DFT results

Compound	Space group	Functional	Remark	Result
In₃AlSb₄	P-4m2	PBEsol	without LO-TO splitting	top zone-centre optical mode 302 1/cm
TiCl₂	Fm-3m	PBEsol	-	maximum atom-resolved spin moment 1.606 μB